Calculations on Al on C's site in 4H-SiC (P63mc) (4H polytype, hexagonal (h) C site, charge +4, 1 unpaired electron, Al relaxed off the site, like an interstitial beside a vacancy) with r2SCAN (remark: rough, as its electronic state depends on the k-points) yield an Al–Si distance (4th nearest Si among the neighbors of Al and of its original site) of 2.50 Å, a stretching constant k(Al–Si) for the 4th nearest Si among atoms neighboring Al or its starting site of 6.3 eV/Å², an Al–Si distance (5th nearest Si among the neighbors of Al and of its original site) of 3.74 Å and a stretching constant k(Al–Si) for the 5th nearest Si among atoms neighboring Al or its starting site of 0.3 eV/Å².
Calculations on interstitial Al in diamond cubic Si (Fd-3m) (charge +2, 1 unpaired electron) with HSE06 yield a shortest Al–Si distance around Al (×4) of 2.47 Å, an Al–Si bond-stretching force constant (4 nearest Si neighbours) of 5.1 eV/Å², a d(Al–Si) for the 5th–10th nearest Si atoms of 2.76 Å and a radial spring constant between aluminum and the 5th to 10th closest silicon atoms of 1.9 eV/Å².